We ran RPBE on Mg substituting for Si at the Σ11 (113)[1-10] symmetric tilt grain boundary in fluorite CoSi2 (number of solute atoms per unit GB area = 1.07 nm⁻²) (remark: not checked against measurements) and found that its segregation energy at the most favourable site relative to the corresponding bulk CoSi2 site, negative if bound is -1.02 eV.